monoclinic Cl8CsK2Zr (P2/m) was studied in r2SCAN+rVV10, where its mean Cs Bader volume equals 37.6 Å3, its mean K Bader volume equals 20.0 Å3, its mean Zr Bader volume equals 11.5 Å3 and its mean Cl Bader volume equals 30.9 Å3.